compound  symmetry  theory  remark  highest Γ-point phonon frequency [cm⁻¹]
LaPdHgGa2  I-4m2  PBEsol  without LO-TO splitting  227